Computed values

GGA-PBEsol gives the band of the scissor of AsH2 bonded to Si (one mode per cell) at the reacting site after the step AsH3(g) → AsH2* + H* (at the two atoms of one dimer (bare Si and bare Si)) on Si(001)-2×1 surface without adsorbates (2.4 nm² surface cell) (remark: the product may have lower forms) a harmonic frequency ω of 926 1/cm.
GGA-PBEsol gives the band of the scissor of NH2 bonded to Si (7 modes per cell) at the reacting site before the step N-H* + MoCl5 → N-MoCl4* + HCl on β-Si₃N₄(0001) covered with NH₂ (6.0 nm⁻²) and NH (6.0 nm⁻²) (1.5 nm² surface cell) (remark: such values missed their lab check in r2SCAN+rVV10) an intensity-weighted ⟨ν̃_harm⟩ of 1445 1/cm.
rev-vdW-DF2 predicts that the band of the antisymmetric C-H stretch of CH2 bonded to two C (mixed with the antisymmetric C-H stretch of CH2 bonded to C and Si; one mode per cell) at the reacting site after the step O-H* + Si(nPr)(OMe)3 → O-Si(nPr)(OMe)2* + MeOH on amorphous SiO₂ with a surface OH density of 4.1 nm⁻² (1.5 nm² surface cell) (remark: such values missed their lab check in r2SCAN+rVV10; one small patch, and a learned potential made the glass; the product may have lower forms) has a harmonic frequency ω of 2969 1/cm.